| compound | space group | theory | volume per atom [Å³/atom] |
|---|---|---|---|
| Sr2RhPdGa4 | Amm2 | r2SCAN | 21.5 |